Computed values

Crystal, Space group, Theory, Result
Ba₄NiRe₂O₁₂, R3̄m, r2SCAN+U, hole effective mass m_h* in the (001) plane 2.4 mₑ; hole effective mass along the c axis 7.5 mₑ
AcRh2Si, Cmcm, DFT (r2SCAN), plasma frequency ω_p 3.23 eV; r.m.s. Fermi speed 4.30 ×10⁵ m/s; ρ_0 × λ 21.2 ×10⁻¹⁶ Ω m²; smallest principal plasma frequency 2.48 eV; ħω_p (max) 3.73 eV; ρλ along the most favorable axis 16.6 ×10⁻¹⁶ Ω m²
LiHfNiAl, F4̄3m, hybrid DFT (HSE06), calculated smallest direct gap 1.62 eV; calculated E_gap with SO coupling 0.99 eV; calculated min. direct gap (incl. SOC) 1.45 eV
Sr₂Zn₃GaSn₄, P4̄m2, DFT (r2SCAN), "ε″ (interband, 0.5 eV) 34; ε″ (interband, 0.75 eV) 14; ε″ (interband, 1 eV) 16; ε″ (interband, 1.25 eV) 15; ε″ (interband, 1.5 eV) 17; ε″ (interband, 2 eV) 25"